DFT results

| Formula | Space group | System | Theory | Median mean free path Λ of thermal energy carriers [nm] | Median group velocity of heat-carrying phonons [km s⁻¹] | Median phonon lifetime (heat-carrying modes) [ps] |
|---|---|---|---|---|---|---|
| Ba₂ZnSe₃ (barium zinc selenide) | Pnma, orthorhombic | at 300 K | r2SCAN+rVV10 | 22 | 1.7 | 12 |